1. the Σ3 (112)[1-10] symmetric tilt grain boundary in CsCl-type IrAl, pulled along its normal at 0 K with the lateral lattice held, 40-site bicrystal 4.2 Å across at its narrowest with boundaries 12 Å apart, 450 eV cutoff, strain counted from the clean bicrystal's length: r²SCAN Ir–Ir distance across the most strained bond at 0% strain 2.73 Å, largest interstitial hole radius at 0% strain, measured to the nearest atom centre 1.9 Å